Simulation summary

substitutional Ni on Ru sites at the RuAl(110)/TiN(111) interface (Ti-terminated TiN), substitutional at the most loosely packed Ru site, 1.64 nm² per solute, 13:21 supercell matching, rotation 11.3°, in-plane strain in TiN of 1.7% and -1.2% by DFT-r2SCAN (remark: not checked against measurements; an idealized interface, with no sites tried inside the TiN) → segregation energy from substitutional solution in the RuAl bulk (negative when the solute is bound) 0.52 eV